Computed values

With HSE06 ΔSCF on r2SCAN+rVV10 geometries, we obtain for a surface Hf atom (bonded to 6 O, and to As of the adsorbate; 3.3 Å below the adsorbate-free surface's top heavy atom) beside intact adsorbed AsH3 on amorphous HfO2 surface at a coverage of 6.7 OH per nm² (coverage = 0.84/nm2) (remark: its lab check passed, but had no case like this; one small patch, and a learned potential made the glass; its calibration, in a metal, may not carry over; less sure for a transition metal in a compound) a core-level Hf 4f7/2 binding energy (from the vacuum level of the adsorbate-free surface, calibrated to one measured line) of 20.75 eV.